Formula & Symmetry & System & Functional & Result \\
\hline
tin disulfide & - & 2D sheet & GGA-PBE & lowest Γ-point phonon frequency excluding acoustic modes (imaginary reported as negative) 186.8 cm^-1 \\
CaZn₂As₂ & P3̄m1 & - & PET-MAD-S 1.6 (machine-learned potential) & lowest Γ-point phonon frequency excluding acoustic modes (imaginary reported as negative) 70.99 cm^-1 \\
YCd₄SbO₄ & P4/mmm & - & GGA-PBE & lowest Γ-point phonon frequency excluding acoustic modes (imaginary reported as negative) 39.18 cm^-1 \\
Sc₂InHf₂N₅ & R3̄m & - & MACE-MPA-0 (machine-learned potential) & lowest Γ-point phonon frequency excluding acoustic modes (imaginary reported as negative) 35.64 cm^-1 \\
LaAl₂BO₆ & R32 & - & MACE-MPA-0 (machine-learned potential) & lowest Γ-point phonon frequency excluding acoustic modes (imaginary reported as negative) 52.86 cm^-1 \\
ZrSiC2 & P63mc & -0.75% uniaxial strain along [0001] & r²SCAN & lowest Γ-point phonon frequency excluding acoustic modes (imaginary reported as negative) 22.80 cm^-1; average electronic part of the relative permittivity 12.12; static refractive index n(0) averaged over directions 3.481 \\
Ru₂CoNiSi₈ & P2/m & - & PET-OMat-S (machine-learned potential) & lowest Γ-point phonon frequency excluding acoustic modes (imaginary reported as negative) -117.3 cm^-1 \\
ordered Sn₀.₅Ge₀.₅Se & - & 2D sheet, uniaxial strain εxx = -1%, x ∥ shortest lattice vector & GGA-PBE & lowest Γ-point phonon frequency excluding acoustic modes (imaginary reported as negative) 57.12 cm^-1 \\
Na3As-type lithium phosphide & - & +2% (0001) biaxial strain & CHGNet 0.3.0 (machine-learned potential) & lowest Γ-point phonon frequency excluding acoustic modes (imaginary reported as negative) 112.7 cm^-1 \\
rocksalt lanthanum phosphide & Fm3̄m & -1.5% (001) biaxial strain & GGA-PBEsol & lowest Γ-point phonon frequency excluding acoustic modes (imaginary reported as negative) 146.6 cm^-1 \\
YLu₃Ni₄Sb₄ & P4̄3m & at 3 gigapascals & r²SCAN & lowest Γ-point phonon frequency excluding acoustic modes (imaginary reported as negative) 88.50 cm^-1 \\
CaF2-type cobalt disilicide & - & - & PW91 & lowest Γ-point phonon frequency excluding acoustic modes (imaginary reported as negative) 325.9 cm^-1 \\